r2SCAN+D3(BJ) predicts that FeRhSe2 in P-4m2 has a formation energy from the elements of -0.2 eV/atom.